{"formula": "Ca12SnSi3O4", "sg": "Im-3m", "xc": "r2SCAN", "onset of strong absorption (10 per μm) [eV]": 0.468, "reflectance at 589 nm [%]": 27.71, "refractive index at 589 nm": 2.975, "extinction coefficient at 589 nm": 0.813, "refractive index at 193 nm": 1.188, "extinction coefficient at 193 nm": 1.578}
{"formula": "wurtz-stannite Ag2CdSiS4", "xc": "OFR2", "onset of strong absorption (10 per μm) [eV]": 2.991, "reflectance at 589 nm [%]": 22.33, "refractive index at 589 nm": 2.782, "extinction coefficient at 589 nm": 0.151, "refractive index at 193 nm": 2.164, "extinction coefficient at 193 nm": 1.653}
{"formula": "Al5Ga3Ge4O20", "sg": "P1", "xc": "PBEsol", "remark": "doubtful", "onset of strong absorption (10 per μm) [eV]": 4.902}
{"formula": "Ca4H7F", "sg": "P-43m", "xc": "HSE06", "onset of strong absorption (10 per μm) [eV]": 5.098, "reflectance at 589 nm [%]": 8.994, "refractive index at 589 nm": 1.857, "extinction coefficient at 589 nm": 0.001, "refractive index at 193 nm": 1.713, "extinction coefficient at 193 nm": 1.067}